Calculated properties

Crystal	Space group	Theory	Result
Co2YLaSi4	Pm, no. 6	DFT (r2SCAN)	electrons per atom (filled shells, La 5d) 2.5; band centre from the Fermi level (filled shells, La 5d) -2.86 eV; electrons per atom (filled shells, La 4f) 0.2; band centre from the Fermi level (filled shells, La 4f) -1.98 eV; electrons per atom (filled shells, Y 4d) 2.2; band centre from the Fermi level (filled shells, Y 4d) -2.79 eV
MnMg3O4	I4/mmm, no. 139	r²SCAN+U	electrons per atom (filled shells, Mn 3d) 5.2; band centre from the valence band top (filled shells, Mn 3d) -2.60 eV; electrons per atom (filled shells, O 2p) 5.5; band centre from the valence band top (filled shells, O 2p) -4.05 eV